First-principles data

C12H7CuN6O2 [P2_1, monoclinic] | r²SCAN+rVV10 shifted to the HSE06 gap | theoretical absorption onset energy minus bandgap 0.12 eV | threshold energy for direct absorption of 10 per micrometer 2.47 eV | linear absorption coefficient (direct transitions, 589 nm) 0.00 per μm | photovoltaic efficiency limit of a 0.5 μm film from direct optical transitions 12.3 %
ZrBi2CaO6 [R3, rhombohedral] | r²SCAN | Bi 6s PDOS per atom integrated over occupied states 1.8 | DOS-weighted average of E − E_VBM over occupied Bi 6s states -8.15 eV | Bi 6p PDOS per atom integrated over occupied states 1.4 | DOS-weighted average of E − E_VBM over occupied Bi 6p states -3.40 eV | Zr 4d PDOS per atom integrated over occupied states 1.8 | DOS-weighted average of E − E_VBM over occupied Zr 4d states -3.04 eV
UCaNaBr6 [P-31c, trigonal] | HSE06 | theoretical bandgap 3.09 eV
Gd4Zr3O12 [P1] | r²SCAN | bulk modulus B 170 GPa
TlCsIBr [R3m, rhombohedral] | r²SCAN+rVV10 | distance to the convex hull 67 meV atom⁻¹ | crystal binding energy relative to isolated atoms 2.84 eV per atom | density ρ 5.08 g cm⁻³ | spin-orbit-corrected formation energy per atom -1.278 eV per atom
C17H10AgF5N4O2 [P-1, triclinic] | r²SCAN+rVV10 | Ag 4d PDOS per atom integrated over occupied states 9.9 | DOS-weighted average of E − E_VBM over occupied Ag 4d states -1.72 eV | C 2p PDOS per atom integrated over occupied states 2.5 | DOS-weighted average of E − E_VBM over occupied C 2p states -5.74 eV | O 2p PDOS per atom integrated over occupied states 4.7 | DOS-weighted average of E − E_VBM over occupied O 2p states -3.24 eV
VBiAgO5 [P-1, triclinic] | r²SCAN | bulk-to-shear modulus ratio 2.33 | longitudinal wave speed cL 3.78 km s⁻¹ | sound velocity vT (shear mode) 1.98 km s⁻¹ | mean sound velocity vm 2.21 km s⁻¹ | TD 270 K | minimum lattice thermal conductivity 0.72 W/mK
In5AgZr2 [Pbam, orthorhombic] | r²SCAN | DOS(EF) 0.29 per eV per atom
C18H16IS8 [P-1, triclinic] | r²SCAN+rVV10 | interband part of Im ε(ω) at a photon energy of 3 eV 3.1 | interband part of Im ε(ω) at a photon energy of 5 eV 1.1
Mo3HoB7 [Pnma, orthorhombic] | r²SCAN | dNN(B–B) 1.75 angstrom | Mo–B nearest-neighbor distance 2.23 angstrom | Ho–B nearest-neighbor distance 2.67 angstrom
Ti3VSe6 [R-3] | r²SCAN | Ti–Se nearest-neighbor distance 2.58 angstrom | V–Se nearest-neighbor distance 2.59 angstrom
NpSr2S4 [Pbam, orthorhombic] | r²SCAN+rVV10 shifted to the HSE06 gap | long-wavelength limit of the optical refractive index n∞ 2.23 | optical permittivity ε_opt 4.95 | index of refraction n for 589 nm light 2.34 | long-wavelength birefringence 0.087 | Δn at 589 nm 0.128 | threshold energy for direct absorption of 1 per micrometer 2.65 eV